[r2SCAN] wurtz-stannite Li2CdSiS4: crystal density = 2.84 g/cm³, E_compound − E_competing phases = -31 meV/atom, cohesive energy of the solid = 3.73 eV/atom [experiment: density = 2.88 g/cm³ (orthorhombic, X-ray density)]
[r2SCAN+rVV10] ordered CdTe0.2Se0.8 [P3m1]: average volume per atom = 29.6 A^3/atom
[r2SCAN] L12 MnNi3(100) surface [Pm-3m]: E_surf = 2.48 J/m2
[r2SCAN] LiAlTiO4 [P4_322]: compression modulus = 154 GPa
[r2SCAN] Ta4BeB3(111) surface [Pmm2]: E_surf = 3.43 J/m2
[r2SCAN] ordered AgAlTe1.5Se0.5 [C2]: compression modulus = 49 GPa
[r2SCAN] Ti10Ga3Sb3(10-10) surface [P-62m]: E_surf = 1.67 J/m2
[HSE06] NH3 [P2_13]: calculated band gap Eg = 6.25 eV